formula & case & method & result \\
\hline
gaseous Zr(NEtMe)3 & name: tris(ethylmethylamido)zirconium & ωB97M-V//ωB97X-D3(BJ) & Zr 4d AO contribution to the ionized MO (vertical ionization) 60 %; Zr 5s AO contribution to the ionized MO (vertical ionization) 28 %; proportion of the orbital vacated on vertical ionisation lying outside the occupied shells of the free atoms 5 %; root-mean-square radius of the orbital emptied on vertical ionisation 1.8 Å \\
gaseous ZrFCl2 & name: dichlorofluorozirconium & ωB97M-V//ωB97X-D3(BJ) & Zr 4d AO contribution to the ionized MO (vertical ionization) 68 %; Zr 5s AO contribution to the ionized MO (vertical ionization) 26 %; proportion of the orbital vacated on vertical ionisation lying outside the occupied shells of the free atoms 5 %; root-mean-square radius of the orbital emptied on vertical ionisation 1.5 Å \\
gaseous ZrF(OH)2 & name: fluorodihydroxozirconium & ωB97M-V//ωB97X-D3(BJ) & Zr 4d AO contribution to the ionized MO (vertical ionization) 62 %; Zr 5s AO contribution to the ionized MO (vertical ionization) 34 %; root-mean-square radius of the orbital emptied on vertical ionisation 1.6 Å \\
gaseous Zr(NH2)2(NMe2) & name: diamido(dimethylamido)zirconium & ωB97M-V//ωB97X-D3(BJ) & Zr 4d AO contribution to the ionized MO (vertical ionization) 64 %; Zr 5s AO contribution to the ionized MO (vertical ionization) 32 %; root-mean-square radius of the orbital emptied on vertical ionisation 1.7 Å \\
gaseous ZrCl3 & name: zirconium trichloride & ωB97M-V//ωB97X-D3(BJ) & Zr 4d AO contribution to the ionized MO (vertical ionization) 71 %; Zr 5s AO contribution to the ionized MO (vertical ionization) 23 %; proportion of the orbital vacated on vertical ionisation lying outside the occupied shells of the free atoms 5 %; root-mean-square radius of the orbital emptied on vertical ionisation 1.5 Å \\